Crystal & System & Method & Remark & Result \\
\hline
Sn-substituted Pbca ZrO$_{2}$ (antipolar orthorhombic), Sn/(all cations) = 6.25% & fully relaxed, single Zr$_{30}$Sn$_{2}$O$_{64}$ SQS & HSE06 on r2SCAN+rVV10 geometries & not checked against measurements & calculated VBM–CBM gap (counting any defect levels) 5.28 eV \\
rutile TiO2 & (111) film strained 50% of the way to the lattice of IrO2, space group C2/m & DD-PBE0 on r2SCAN+rVV10 geometries & not checked against measurements; its symmetry isn't settled & calculated VBM–CBM gap 3.03 eV \\
Zr:HfO$_{2}$ in the non-polar Pbcn phase, 75% Zr on cation sites & fully relaxed, single Zr$_{24}$Hf$_{8}$O$_{64}$ SQS & HSE06 on r2SCAN+rVV10 geometries & - & calculated VBM–CBM gap (counting any defect levels) 6.25 eV \\
perovskite-type SrTiO$_{3}$ & (001) film clamped to the lattice of SrMoO3, space group Ima2 & HSE06 on r2SCAN+rVV10 geometries & not checked against measurements & calculated VBM–CBM gap 3.72 eV \\